hydroxylated anatase TiO2(001), with 4.7 terminal OH per nm², N atom (in C7H20NSi, which has no bond to the surface; bonded to H, 2 C and Si; donating an H bond to O) of reacted SiMe3(NEt2) (turned into C7H20NSi (with H from the slab, with no bond to the surface)), coverage 0.78 per nm² by HSE06 ΔSCF on r²SCAN+rVV10 geometries (remark: not checked against measurements; the real surface's full reconstruction is left out; other products may be lower) => core-level N 1s binding-energy shift (relative to N bonded to 2 C and Si in gaseous SiMe3(NEt2)) 3.09 eV
Al$_2$O$_3$ on (0001)-oriented Al$_{0.25}$Ga$_{0.75}$N, N atom (bonded to 2 Al at 1.89 to 2.15 Å and 2 Ga at 1.94 to 1.96 Å; 3.2 Å from the defect's centre; 0.8 Å into the Al0.25Ga0.75N from the interface at the N face (000-1) of Al0.25Ga0.75N) at an N dangling bond (backed by three Al) (charge 0; spin moment 1 μB; 1.3 Å into the Al0.25Ga0.75N from the interface at the N face (000-1) of Al0.25Ga0.75N) in a stack by HSE06 ΔSCF (remark: atoms' shifts narrowly missed their lab check; one small model of the interface; the glass has partly ordered; the mean of any spin-split line) => defect-induced shift in the N 1s binding energy of the same atom 0.02 eV
h-BN, $\mathrm{B_{N}}$-$\mathrm{Si_{B}}$ pair, at the measured lattice, charge +1, atom: N with 2 B at 1.45 to 1.46 Å and 1 Si at 1.70 Å, 1.6 Å from the defect by r²SCAN ΔSCF (remark: such values missed their lab check) => N 1s XPS chemical shift relative to the defect-free host 0.60 eV, initial-state N 1s binding-energy shift with respect to the pristine crystal 0.86 eV, final-state term of the N 1s CLS (referenced to the defect-free bulk) -0.26 eV
SiO$_2$ film on Si$_3$N$_4$, N atom (bonded to 2 Si at 1.61 to 1.64 Å with an angle of 117°; 0.0 Å from the defect's centre; 4.4 Å into the amorphous Si3N4 from the interface) at an N dangling bond (backed by two Si) (charge -1; 4.4 Å into the amorphous Si3N4 from the interface) in a stack by PBEsol ΔSCF on HSE06 geometries (remark: atoms' shifts narrowly missed their lab check; one small model of the interface) => defect-induced shift in the N 1s binding energy of the same atom -2.70 eV, contribution of initial-state effects to the nitrogen 1s XPS shift compared with the same atom without the defect -2.22 eV, final-state (screening) contribution to the N 1s binding energy shift relative to the same atom in the defect-free structure -0.48 eV
surface-hydroxylated m-HfO$_2$($\bar{1}$11) (2.3 OH_t and 2.3 OH_br per nm²), N atom (in C16H41HfN4; bonded to 2 C and Hf; one of 3 alike) of reacted Hf(NEt2)4 (turned into C16H41HfN4 (with H from the slab, on O)), coverage 0.57 per nm² by r²SCAN ΔSCF on r²SCAN+rVV10 geometries (remark: not checked against measurements; other products may be lower) => N 1s core-level shift (CLS) vs. N bonded to 2 C and Hf in gas-phase TDEAH -0.57 eV, initial-state part of the N 1s shift (relative to N bonded to 2 C and Hf in gaseous Hf(NEt2)4) 0.30 eV, final-state (screening) part of the N 1s shift (relative to N bonded to 2 C and Hf in gaseous Hf(NEt2)4) -0.87 eV
OH-terminated α-cristobalite SiO$_2$(101) bearing 4.9 single Si–OH groups per square nanometer, N atom (in C8H24N4O3Ta; bonded to 2 C and Ta; accepting an H bond from O; N-C 1.43 to 1.47 Å, N-Ta 2.17 Å; one of 3 alike) of the adsorbed product of the step O-Ta(NMe2)4* + O3 → O-Ta(NMe2)3(NMeCH2-OOOH)* (earlier: Ta(NMe2)5 binds at O-H and loses NMe2 as HNMe2), coverage 0.61 per nm² by PBEsol ΔSCF on r²SCAN+rVV10 geometries (remark: not checked against measurements; the product may have lower forms) => shift of the N 1s binding energy relative to N bonded to 2 C and Ta in gaseous Ta(NMe2)5, mean over 5 alike atoms 0.54 eV
bare Cu(111), N atom (bonded to C and W, and to Cu of the surface) of intact adsorbed W(NtBu)2(NMe2)2, coverage 0.67 per nm² by r²SCAN ΔSCF on r²SCAN+rVV10 geometries (remark: not checked against measurements) => core-level N 1s binding-energy shift (relative to N bonded to C and W in gaseous W(NtBu)2(NMe2)2, after adding the adsorbate-free surface's work function) 0.36 eV, initial-state part of the N 1s shift (relative to N bonded to C and W in gaseous W(NtBu)2(NMe2)2, after adding the adsorbate-free surface's work function) 2.39 eV, final-state (screening) part of the N 1s shift (relative to N bonded to C and W in gaseous W(NtBu)2(NMe2)2, after adding the adsorbate-free surface's work function) -2.03 eV
pristine cobalt (0001) substrate, N atom (in C6H18N3Ti; bonded to 2 C and Ti; one of 2 alike) of the adsorbed product of the step Ti(NMe2)4 → Ti(NMe2)3* + NMe2*, coverage 1.19 per nm² by RPBE ΔSCF on r²SCAN+rVV10 geometries (remark: not checked against measurements; the product may have lower forms; the hole is probably overscreened in this small cell) => N 1s binding energy shift with respect to N bound to 2 C and one Ti in gas-phase TDMAT (work function of the adsorbate-free surface added) -0.14 eV
2H-AlN, $\mathrm{Au_{Al}}$, charge -2, atom: N with 3 Al at 1.82 Å and 1 Au at 2.21 Å, 2.2 Å from the defect by HSE06 ΔSCF on r²SCAN geometries (remark: such values missed their lab check) => N 1s XPS chemical shift relative to the defect-free host -1.56 eV
SiO$_2$/Al$_{0.25}$Ga$_{0.75}$N stack with interfaces on the polar Al$_{0.25}$Ga$_{0.75}$N faces, N atom (bonded to 1 Al at 1.81 Å and 3 Ga at 1.92 to 2.02 Å; 2.0 Å from the defect's centre; 1.5 Å into the Al0.25Ga0.75N from the interface at the metal face (0001) of Al0.25Ga0.75N) at a Ga dangling bond (backed by three N) (charge 0; spin moment 1 μB; 0.5 Å into the Al0.25Ga0.75N from the interface at the metal face (0001) of Al0.25Ga0.75N) in a stack by PBEsol ΔSCF on HSE06 geometries (remark: atoms' shifts narrowly missed their lab check; one small model of the interface; the mean of any spin-split line) => defect-induced shift in the N 1s binding energy of the same atom -0.13 eV
Ru(0001)-(2×2) with 0.25 ML of O in hcp sites, N atom (in C8H20N2Si; bonded to 2 C and Si) of reacted SiH2(NEt2)2 (split into C8H20N2Si (on O and Ru) and 2 × H (on Ru)), coverage 0.57 per nm² by r²SCAN ΔSCF on r²SCAN+rVV10 geometries (remark: not checked against measurements; other products may be lower) => core-level N 1s binding-energy shift (relative to N bonded to 2 C and Si in gaseous SiH2(NEt2)2, after adding the adsorbate-free surface's work function) -0.52 eV, initial-state part of the N 1s shift (relative to N bonded to 2 C and Si in gaseous SiH2(NEt2)2, after adding the adsorbate-free surface's work function) 1.35 eV, final-state (screening) part of the N 1s shift (relative to N bonded to 2 C and Si in gaseous SiH2(NEt2)2, after adding the adsorbate-free surface's work function) -1.87 eV
pristine tantalum (110) substrate, N atom (in C6H18HfN3; bonded to 2 C and Hf, and to Ta of the surface; one of 2 alike) of the adsorbed product of the step Hf(NMe2)4 → Hf(NMe2)3* + NMe2*, coverage 0.81 per nm² by PBEsol ΔSCF on r²SCAN+rVV10 geometries (remark: not checked against measurements; the product may have lower forms) => N 1s core-level shift relative to N bonded to 2 C and Hf in gas-phase Hf(NMe2)4 (adsorbate-free surface's work function added) 0.59 eV
SiO$_2$/GaN stack with interfaces on the polar GaN faces, N atom (bonded to 1 Si at 1.88 Å and 3 Ga at 1.89 to 1.97 Å; bonded to the added Si; 1.6 Å into the GaN from the interface at the Ga face (0001) of GaN) at a Ga dangling bond (backed by three N) with Si in place of the Ga (charge 0; 0.6 Å into the GaN from the interface at the Ga face (0001) of GaN) in a stack by r²SCAN ΔSCF on HSE06 geometries (remark: atoms' shifts narrowly missed their lab check; one small model of the interface) => defect-induced shift in the N 1s binding energy of the same atom 0.14 eV
hexagonal GaN, $\mathrm{Cd_{Ga}}$-$\mathrm{Li_{i}}$ pair, charge 0, atom: N with 3 Ga at 1.93 to 1.95 Å, 1 Li at 1.95 Å and 1 Cd at 2.25 Å, 1.9 Å from the defect by PBEsol ΔSCF on r²SCAN geometries (remark: such values missed their lab check) => N 1s XPS chemical shift relative to the defect-free host -0.34 eV
bare InP(110), N atom (bonded to 2 C and Hf; one of 2 alike) of intact adsorbed Hf(NMe2)4, coverage 0.68 per nm² by r²SCAN ΔSCF on r²SCAN+rVV10 geometries (remark: not checked against measurements) => N 1s BE shift from N attached to 2 C and one Hf in TDMAHf vapor -0.06 eV, initial-state contribution to the N 1s core-level shift relative to N bonded to 2 C and Hf in gas-phase Hf(NMe2)4 1.21 eV, ΔBE_final-state(N 1s) vs. N bonded to 2 C and Hf in Hf(NMe2)4(g) -1.27 eV
pristine palladium (111) substrate, N atom (bonded to 2 C and Hf, and to Pd of the surface; one of 2 alike) of intact adsorbed Hf(NMe2)4, coverage 0.95 per nm² by r²SCAN ΔSCF on r²SCAN+rVV10 geometries (remark: not checked against measurements) => N 1s core-level shift relative to N bonded to 2 C and Hf in gas-phase Hf(NMe2)4 (adsorbate-free surface's work function added) 0.04 eV, initial-state N 1s CLS (ref.: N bonded to 2 C and Hf in gas-phase TDMAHf, work function Φ of the adsorbate-free surface added) 2.84 eV, final-state (screening) part of the N 1s shift (relative to N bonded to 2 C and Hf in gaseous Hf(NMe2)4, after adding the adsorbate-free surface's work function) -2.80 eV
bixbyite In2O3 [Ia-3], Mo on In's site next to N on O's site, charge +2, on the In site with 6 O at 2.13 to 2.23 Å, atom: N with 1 Mo at 1.75 Å and 3 In at 2.36 to 2.45 Å, part of the defect by r²SCAN ΔSCF (remark: such values missed their lab check) => N 1s core-level shift with respect to N_O in the -1 charge state 2.64 eV, initial-state term of ΔE$_B$(N 1s) (reference: N on the O site, defect charge -1) 2.58 eV, final-state relaxation contribution to the N 1s BE shift (reference: N on the O sublattice at charge -1) 0.06 eV
hydroxylated hexagonal (wurtzite) ZnO(10$\bar{1}$0) with terminal OH at 3.0, bridging OH at 3.0 and H$_2$O at 3.0 per nm², N atom (in C9H24HfN3; bonded to 2 C and Hf; one of 3 alike) of the adsorbed product of the step O-H* + Hf(NEtMe)4 → O-Hf(NEtMe)3* + HNEtMe, coverage 0.75 per nm² by PBEsol ΔSCF on r²SCAN+rVV10 geometries (remark: not checked against measurements; the product may have lower forms) => N 1s core-level shift relative to N bonded to 2 C and one Hf in gas-phase Hf(NEtMe)4 -1.03 eV
Si$_3$N$_4$/GaN stack with interfaces on the polar GaN faces, N atom (bonded to 1 N at 1.52 Å, 2 Si at 1.90 to 1.92 Å and 1 Ga at 2.14 Å; 0.0 Å from the defect's centre; 1.4 Å into the amorphous Si3N4 from the interface at the Ga face (0001) of GaN) at an N dangling bond (backed by two Si and one Ga) (charge +1; 1.4 Å into the amorphous Si3N4 from the interface at the Ga face (0001) of GaN) in a stack by PBEsol ΔSCF on HSE06 geometries (remark: atoms' shifts narrowly missed their lab check; one small model of the interface) => defect-induced shift in the N 1s binding energy of the same atom 1.77 eV, contribution of initial-state effects to the nitrogen 1s XPS shift compared with the same atom without the defect 2.28 eV, final-state (screening) contribution to the N 1s binding energy shift relative to the same atom in the defect-free structure -0.51 eV
hydroxyl-covered monoclinic ZrO$_2$($\bar{1}$11) with a bridging OH density of 4.5 × 10¹⁴ cm⁻², N atom (bonded to 2 C) of intact adsorbed 1,2,4-triazole, coverage 0.75 per nm² by PBEsol ΔSCF on r²SCAN+rVV10 geometries (remark: not checked against measurements) => core-level N 1s binding-energy shift (relative to N bonded to 2 C in gaseous triazole) -0.91 eV
pristine titanium (0001) substrate, N atom (in H3N2; bonded to 2 H and N, and to Ti of the surface) of the adsorbed product of the step N2H4 → NHNH2* + H* (N2H4 dissociates at a bond to H), coverage 0.84 per nm² by r²SCAN ΔSCF on r²SCAN+rVV10 geometries (remark: not checked against measurements; the product may have lower forms) => vacuum-referenced N 1s binding-energy shift (work function of the adsorbate-free surface added) vs. gas-phase N$_2$H$_4$ (N bonded to 2 H and N) -0.86 eV, initial-state contribution to the N 1s core-level shift relative to N bonded to 2 H and N in gas-phase N$_2$H$_4$ (work function of the adsorbate-free surface added) 2.85 eV, screening contribution to the N 1s binding energy shift with respect to N bound to 2 H and N in gaseous N$_2$H$_4$ (adsorbate-free surface work function added) -3.71 eV
β-Si$_3$N$_4$(0001) surface with 6.0 NH$_2$ and 6.0 NH groups per nm², N atom (in Cl2H3N2Si; bonded to H, N and Si) of the adsorbed product of the step N-SiCl3* + N2H4 → N-SiCl2(NHNH2)* + HCl (earlier: SiCl4 binds at N-H and loses Cl as HCl), coverage 0.67 per nm² by PBEsol ΔSCF on r²SCAN+rVV10 geometries (remark: not checked against measurements; the product may have lower forms) => chemical shift ΔE$_b$ of the nitrogen 1s binding energy relative to nitrogen bonded to 2 hydrogen atoms and to nitrogen in N$_2$H$_4$ vapour -1.98 eV
4H-SiC, $\mathrm{Al_{Si}}$-$\mathrm{N_{C}}$ pair, 4H polytype, charge 0, on the Si site with 4 C at 1.88 to 1.89 Å and the C site with 4 Si at 1.88 to 1.90 Å, atom: N with 3 Si at 1.86 to 1.87 Å and 1 Al at 2.00 Å, part of the defect by PBEsol ΔSCF on r²SCAN geometries (remark: such values missed their lab check) => N 1s core-level shift with respect to N_C in the +1 charge state -0.81 eV
Si(100)-(2×1), with one F on each dimer atom, N atom (bonded to 2 C and Sn; one of 3 alike) of intact adsorbed Sn(NMe2)4, coverage 0.85 per nm² by r²SCAN ΔSCF on r²SCAN+rVV10 geometries (remark: not checked against measurements; at best metastable, as a reacted form is lower) => XPS chemical shift of N 1s relative to nitrogen bonded to 2 C and Sn in gaseous tetrakis(dimethylamino)tin 1.06 eV, initial-state contribution to the N 1s core-level shift relative to N bonded to 2 C and Sn in gas-phase Sn(NMe2)4 2.16 eV, ΔE$_{FS}$, final-state part of the N 1s CLS referenced to N bound to 2 C and Sn in gaseous Sn(N(CH3)2)4 -1.10 eV
Al$_2$O$_3$ on (0001)-oriented GaN, N atom (bonded to 1 N at 1.52 Å and 3 Ga at 2.02 to 2.10 Å; 1.6 Å from the defect's centre; 6.4 Å into the GaN from the interface at the N face (000-1) of GaN) at a Ga vacancy (charge +3; 6.1 Å into the GaN from the interface at the Ga face (0001) of GaN) in a stack by HSE06 ΔSCF (remark: atoms' shifts narrowly missed their lab check; one small model of the interface; the glass has partly ordered; atoms move off their sites) => ΔE$_B$(N 1s) with respect to the mean E$_B$ inside the GaN without the defect 2.14 eV
sandwich of non-crystalline Al$_2$O$_3$ between TaN(001) slabs (oxygen content raised by 4.8 atoms per nm²), N atom (bonded to 4 Ta at 2.06 to 2.38 Å and 1 La at 2.48 Å; bonded to the added La; in the electrode's outer plane) at La on Ta's site (0.8 Å outside the electrode's outer plane) in a stack by LAK ΔSCF on r²SCAN geometries (remark: atoms' shifts narrowly missed their lab check; one small model of the interface; the stack has a lower, rebuilt form; includes a wider rearrangement of the stack; atoms move off their sites) => defect-induced shift in the N 1s binding energy of the same atom -0.61 eV
bare NiAl(110), N atom (bonded to 2 C and Hf; one of 2 alike) of intact adsorbed HfCp(NMe2)3, coverage 1.08 per nm² by r²SCAN ΔSCF on r²SCAN+rVV10 geometries (remark: not checked against measurements; the hole is probably overscreened in this small cell; a charge-transfer final state, so the main line may lie higher) => core-level N 1s binding-energy shift (relative to N bonded to 2 C and Hf in gaseous HfCp(NMe2)3, a mean over 3 such atoms, after adding the adsorbate-free surface's work function) 1.06 eV, final-state (screening) part of the N 1s shift (relative to N bonded to 2 C and Hf in gaseous HfCp(NMe2)3, a mean over 3 such atoms, after adding the adsorbate-free surface's work function) -0.89 eV
amorphous InGaZnO$_4$ with 6.9 OH groups/nm², N atom (in C4H13N2OTi; bonded to 2 C and Ti, and to Ga of the surface) of the adsorbed product of the step O-Ti(NMe2)3* + H2O → O-Ti(NMe2)2(OH)* + HNMe2 (earlier: Ti(NMe2)4 binds at O-H and loses NMe2 as HNMe2), coverage 0.86 per nm² by PBEsol ΔSCF on r²SCAN+rVV10 geometries (remark: not checked against measurements; one small patch, and a learned potential made the glass; the surface is metastable, as it has a lower form; the product may have lower forms) => N 1s core-level shift with respect to N bound to 2 C and Ti in gaseous Ti(NMe2)4 0.36 eV
Si3N4 on the polar faces of Al0.25Ga0.75N, N atom (bonded to 1 N at 1.64 Å, 2 Si at 1.77 to 1.82 Å and 1 Ga at 2.06 Å; 2.7 Å from the defect's centre; 1.4 Å into the amorphous Si3N4 from the interface at the metal face (0001) of Al0.25Ga0.75N) at an N dangling bond (backed by two Si and one Ga) (charge +1; 1.3 Å into the amorphous Si3N4 from the interface at the metal face (0001) of Al0.25Ga0.75N) in a stack by r²SCAN ΔSCF on HSE06 geometries (remark: atoms' shifts narrowly missed their lab check; one small model of the interface; includes a wider rearrangement of the stack) => defect-induced shift in the N 1s binding energy of the same atom 2.42 eV
bare cubic TaN(100), distorted, N atom (in C12H30N4W; bonded to C and W, and to Ta of the surface; one of 2 alike) of reacted W(NtBu)2(NMe2)2 (split into C10H24N3W (on N and Ta) and C2H6N (on Ta)), coverage 0.65 per nm² by r²SCAN ΔSCF on r²SCAN+rVV10 geometries (remark: not checked against measurements; the thin slab distorts; the surface is metastable, as it has a lower form; the slab is probably too thin, so it may be 0.4 eV off; other products may be lower) => core-level N 1s binding-energy shift (relative to N bonded to C and W in gaseous W(NtBu)2(NMe2)2, after adding the adsorbate-free surface's work function) -1.11 eV, initial-state part of the N 1s shift (relative to N bonded to C and W in gaseous W(NtBu)2(NMe2)2, after adding the adsorbate-free surface's work function) 0.83 eV, final-state (screening) part of the N 1s shift (relative to N bonded to C and W in gaseous W(NtBu)2(NMe2)2, after adding the adsorbate-free surface's work function) -1.94 eV
bare MgO (100) substrate, N atom (bonded to 2 C and Zr, and to Mg of the surface; one of 3 alike) of intact adsorbed ZrCp(NMe2)3, coverage 0.71 per nm² by HSE06 ΔSCF on r²SCAN+rVV10 geometries (remark: not checked against measurements; a bond of the surface opens) => N 1s core-level shift (CLS) vs. gas-phase CpZr(NMe2)3 N bonded to 2 C and Zr, mean of 3 alike atoms -0.47 eV
bare NiSi(010), in the setting Pnma, whose b is the shortest axis, N atom (in C6H18N3Sn; bonded to 2 C and Sn, and to Si of the surface; N-C 1.49 Å, N-Sn 2.30 Å, N-surface Si 1.89 Å) of reacted Sn(NMe2)4 (split into C6H18N3Sn (on Ni and Si) and C2H6N (on Si)), coverage 0.44 per nm² by RPBE ΔSCF on r²SCAN+rVV10 geometries (remark: not checked against measurements; the thin slab distorts; the surface is metastable, as it has a lower form; other products may be lower) => work-function-corrected N 1s binding energy shift (adsorbate-free surface Φ added) from N bonded to 2 C and Sn in tetrakis(dimethylamido)tin(IV) vapour 0.63 eV